Calculated properties

compound  space group  functional  log moment slope with log volume  hydrostatic bulk modulus [GPa]
BaSr7Mn2Ti6O24  Amm2, No. 38  r²SCAN+U  0.47  182
Sc4SnSbN  Cmcm, No. 63  r2SCAN  0.84  91.3
Ni5RhCu2  Immm  r2SCAN  0.75  209
MnNiZnGa  F-43m, No. 216  r2SCAN  0.56  132
SnV6O12  R-3, No. 148  r²SCAN+U  0.33  221
Ba12Pd6Au  Im-3, No. 204  r2SCAN  0.36  15.6
LaNi3  R-3m  r2SCAN  12.3  120
Cr2Ru5Ir  Amm2, No. 38  r2SCAN  2.91  255
Ni7Pt4  P-1, No. 2  r2SCAN  0.85  213
YSc2  C2/m  r2SCAN  0.60  48.6
ScMn2Si2  I4/mmm, No. 139  r2SCAN  1.04  135
GdCu2Sn2  P4/nmm, No. 129  r2SCAN  0.03  87.2
HfTa3Mn8  P3m1, No. 156  r2SCAN  2.38  97.0
Ag2Mn3(P2O7)2  P-1, No. 2  r²SCAN+U  0.03  99.8
TiNi9Ga2  P4/mmm  r2SCAN  1.39  207
Ti3Nb3Bi2  R32  r2SCAN  2.70  137